DFT results

## Mg3ZnV2O8 (space group R-3m), +2.4% uniaxial strain along [0001]
PBEsol+DMFT results
theoretical band gap: 0.40 eV

## ordered In0.75Ga0.25Te0.25Se0.75 (space group #6), Pm ordering, 33% unlike pairs
r2SCANh results
remark: doubtful
theoretical band gap: 0.76 eV

## Ta3Ti3In2 intermetallic (space group #107)
DFT (r2SCAN) results
energy of formation: -0.15 eV per atom

## Ti2CoCu intermetallic (space group #123), using the Ti2CoAu cell parameters
DFT (r2SCAN) results
remark: doubtful
net moment: 0.05 μB per atom

## γ-ZrH, ε_biax = -0.8% in the (001) plane
DFT (PBEsol) results
remark: doubtful
mean Fermi velocity: 3.151 10⁵ m/s

## barium chromium oxide (BaCrO4) (space group #88), at p = 2.5 GPa
B1WC results
theoretical band gap: 4.04 eV
experimental value: BaCrO4 (Pnma) at ambient pressure: band gap = 2.63 eV

## Cs2SCl4Br2 (space group #139)
DFT-LDA results
bulk modulus: 28 GPa

## lead aluminum zirconium oxide (PbAl2ZrO6) (space group #155)
LAK results
mean electron mass: 1.38 electron masses

## strontium chromium niobium oxide (Sr2CrNbO6) (space group #225), non-spin-polarized
PBEsol+U results
remark: doubtful: it includes the strain energy of another functional's geometry
energy relative to the ferromagnetic start: 2968 meV per Cr atom

## ordered Cd0.75Zn0.25S0.5Te0.5 (space group #160)
hybrid DFT (HSE06) results
lattice constant a: 4.324 Å
lattice constant c: 42.45 Å
density: 5.232 g/cm³
mean distance to the nearest neighbour: 2.549 Å
shortest distance from Cd to its first shell of neighbours: 2.533 Å
longest distance from Cd to its first shell of neighbours: 2.835 Å

## ordered KSnAs0.5Sb0.25P0.25 (space group #8)
PET-OMat-S (machine-learned potential) results
energy of formation: -0.37 eV per atom

## ordered Cs0.25Rb0.25K0.5CaBi (space group #107)
hybrid DFT (HSE06) results
theoretical band gap: 1.38 eV

## scandium gallium aluminum nitride (Sc3Ga2Al2N7) (space group #160), [11-20] axis strained uniaxially by +1.2%
DFT (r2SCAN) results
theoretical band gap: 1.08 eV

## Y2Zr2Rh3 (space group R-3m), +1% biaxial strain in the (0001) plane, other dimensions held
DFT (r2SCAN) results
theoretical band gap: 0.00 eV

## Sr2Zn3Ga4Pb intermetallic (space group #115), [110] axis strained uniaxially by +0.8%
DFT (r2SCAN) results
volume: 22.0 Å³ per atom

## C34H44 (space group P-1), at 1.5 GPa
DFT-LDA results
mean electron mass: 3.43 electron masses

## Pd2AlSn intermetallic (space group #14), [001] axis strained uniaxially by -2.4%
hybrid DFT (HSE06) results
theoretical band gap: 0.00 eV

## CO2 (space group #225)
DFT (r2SCAN) results
density of states within about 0.2 eV of the Fermi level: 0.640 states/eV per atom
mean Fermi velocity: 4.095 10⁵ m/s
energy relative to the Cc structure: 3315 meV/atom

## manganese oxide (MnO) (space group #186)
DFT (PBEsol) results
reflectance at 589 nm: 11.94 %
refractive index at 589 nm: 1.832
extinction coefficient at 589 nm: 0.550
refractive index at 193 nm: 2.186
extinction coefficient at 193 nm: 1.685
experimental value: MnO (Fm-3m): refractive index = 2.18 (at 589 nm)

## FeGa3 intermetallic (space group #136)
rSCAN results
theoretical band gap: 0.56 eV

## Hf2ZrGeO8 (space group #121)
DFT (PBEsol) results
energy of formation: -3.18 eV per atom

## Rh2CoNiAl4 intermetallic (space group #166)
hybrid DFT (HSE06) results
density of states within about 0.2 eV of the Fermi level: 0.502 states/eV per atom

## HgZn2S2Te (space group #156)
r2SCAN-L results
remark: doubtful: it includes the strain energy of another functional's geometry
energy of formation: -0.51 eV per atom

## chromium sulfide (CrS) (space group #194), ε_biax = +1.2% in the (0001) plane
DFT-LDA results
theoretical band gap: 0.00 eV